Task: estimate the r2SCAN result for trigonal RbMoSeO6 in P312 (+3% uniaxial strain along [11-20]) (remark: doubtful).
Answer: maximum first-shell bond length around selenium 1.901 Å

Task: estimate the r²SCAN+D3(BJ) result for monoclinic As4Se3Te3 in Cm (-3% biaxial strain in the (100) plane).
Answer: maximum first-shell bond length around selenium 2.912 Å and strain along the (100) plane normal 2.644 %